Computed values

* monoclinic C₇H₁₁N₃O₄ (space group P2₁): r2SCAN+rVV10 ΔHf -0.26 eV/atom